crystal	symmetry	case	method	result
In2SbAs	P-4m2	+3% uniaxial strain along [001]	MACE-MPA-0 (machine-learned potential)	mean atomic volume 33.1 Å³ per atom
Cu2WS2Se2	-	sheet, both in-plane lattice constants changed by -1.6%	LDA	computed lowest direct bandgap 1.673 eV
YLuH6O6	P-6	-	GGA-PBEsol	lowest zone-center optical phonon frequency (negative if imaginary) -136.3 cm⁻¹; one-third of the trace of the high-frequency dielectric tensor 3.480; long-wavelength refractive index n∞ averaged over polarisation directions 1.866; Δn (ne − no) 0.072
WGeO4	R-3m	-	r²SCAN	ρ_calc 3.204 g/cm^3; mean distance to the closest neighbouring atom 1.769 Å; cell parameter a 6.788 Å; c lattice constant 24.97 Å; avg. NN distance at the W site (4 neighbors) 1.793 Å
Pb3ZrSn2O9	P4/mmm	lattice parameters set to Pb3ZrTi2O9 values	r²SCAN	average electron effective mass 0.30 m0
ScGa3O6	Cm	under biaxial strain of +1.6% in the (001) plane	GGA-PBEsol	cell parameter a 11.31 Å; cell length b 3.098 Å; c lattice constant 6.399 Å; ρ_calc 5.410 g/cm^3; mean distance to the closest neighbouring atom 1.917 Å; shortest Sc–neighbor distance in the first coordination shell 1.990 Å
YInAlN3	P3m1	-	PET-OMat-S (machine-learned potential)	ΔHf -0.76 eV atom⁻¹
Mg4TeSe3	R3m	under biaxial strain of -2% in the (0001) plane	RPBE	strain energy Es 5.746 meV per atom; average of the two in-plane principal stresses (tension taken as positive) -1.571 GPa